First-principles data

Ge vacancy near the interface of pseudomorphic Si on Si0.75Ge0.25(001), 2.1 Å into the Si0.75Ge0.25 from interface 1, at a site bonded to 4 Si by r2SCAN (remark: one site in one model; shallow levels aren't counted; a nearby site is lower; a lower state of another sort isn't counted) → energetically favoured charge state with EF at the top of the Si0.75Ge0.25 valence band 0.00 e, equilibrium charge state with EF at the conduction band edge of Si0.75Ge0.25 -2 e